DFT results

crystal	space group	method	electron effective mass m$_n$* (density of states) [m0]	N$_C$ (300 K) [cm⁻³]	energy separation to the next conduction band of the same spin [eV]	m*$_{DOS}$,h [m0]	valence-band effective DOS at 300 K [cm⁻³]	energy separation to the next valence band of the same spin [eV]
UCe$_2$Tl$_2$Se$_6$	C2/m, #12	r2SCAN+rVV10	15	1.4e+21	0.15	24	3e+21	0.01